Simulation summary

Q: What does PBEsol give for Hf solute substituting for Rh at the 60° dislocation with Burgers vector 1/2⟨110⟩ in Rh (elemental rhodium) [Fm-3m] (1/2⟨110⟩(111) slip system, dislocation line along ⟨110⟩, one defect every 8.0 Å along the dislocation)?
A: The Hf nearest-neighbour distance at the dislocation core is 2.63 Å, the net charge of Hf at the dislocation core from Löwdin population analysis is 0.13 e, the lowest-energy site to core center distance is 3.0 Å and the excess Voronoi volume of its most stable site in the clean dislocation core is 7.3 %.

Task: estimate the PBEsol result for substitutional Hf on the Mo site at the 1/2⟨111⟩ edge dislocation in Mo (molybdenum) [Im-3m] (1/2⟨111⟩(110) slip system, dislocation line along ⟨112⟩, one defect every 7.7 Å along the dislocation).
Answer: nearest-neighbor distance of Hf in the bulk 2.75 Å and q_Löwdin(Hf), bulk -0.17 e